DFT results

| Compound | Symmetry | System | Theory | Surface energy [J/m2] |
|---|---|---|---|---|
| MgCdZnO₃ (magnesium cadmium zinc oxide) | Cm | (010) surface, 5.0 Å film | DFT-PBEsol | 1.08 |